Calculated properties

Calculations on a (001) thin film of KI (about 10 Å thick) with r²SCAN+D4 yield a conduction band minimum below the vacuum level of 1.2 eV.